Calculated properties

| Crystal | Space group | Functional | Density [g/cm³] | Cohesive energy [eV/atom] |
|---|---|---|---|---|
| CsSrPSeS3 | No. 62 | r2SCAN+rVV10 | 3.68 | 3.95 |